Simulation summary

| Formula | Space group | System | Method | Vibration angle of the defect's Al atom with respect to the c-axis [degrees] |
|---|---|---|---|---|
| wurtzite GaN | P63mc | Al on Ga's site next to a vacancy of Ga, charge -3, C1 symmetry, local vibrational mode: the 3rd highest of 5 found about its light atoms, in a phonon gap | r2SCAN | 73 |